Computed values

At the PET-MAD-S 1.6 (machine-learned potential) level, PtPd2Mg (space group P4/mmm) shows a bulk modulus of 138 GPa.